Computed values

Formula  Space group  Case  Functional  Surface energy per unit area [J/m²]
Th5Pb4  P63/mcm  (10-10) surface  r²SCAN  0.98
HoAg₁₆In₁₅Se₁₆S₁₆ (203̄)  C2  -  r²SCAN  0.40
YPd₂Si (111)  Pnma  -  r²SCAN  1.50
Cd₄ZnTe₅ (310)  I4̄  -  r²SCAN+rVV10  0.48
Mg₂IrO₄ (010)  C222₁  -  r²SCAN  1.44
Hf₄Ru₅In (110)  P4/mmm  -  r²SCAN  2.45
GaSn₁₅O₃₂ (011)  Fmmm  -  r²SCAN  1.38
ZrNi₄In (100)  F4̄3m  -  r²SCAN  1.92
CdAlAsTe (112̄0)  R3m  -  r²SCAN  0.35
MgSb₄Te₇ (101̄2)  P3̄m1  -  r²SCAN  0.31
Ga8SbAs7  F-43m  (110) surface  r²SCAN+rVV10  0.80
MnAu (110)  P4/mmm  -  r²SCAN  1.17